- Rh7Sn3 [C2/m]: r²SCAN ΔH$_{f}$ -0.30 eV atom⁻¹
- Li$_{2}$CoSi$_{4}$O$_{10}$ [P2$_{1}$2$_{1}$2$_{1}$, #19]: r2SCAN+U ΔH$_{f}$ -2.74 eV atom⁻¹